First-principles data

zirconium diboride in P6/mmm, bound O–vacancy pair, with the vacancy on the B site,, nearest neighbors of O: 1 B | RPBE on rescaled r2SCAN geometries (remark: not checked against measurements) | interstitial O–vacancy binding energy without zero-point correction (positive = attractive) 3.04 eV | E$_b$(O–vacancy) for interstitial O (positive = bound, incl. r²SCAN ZPE) 3.07 eV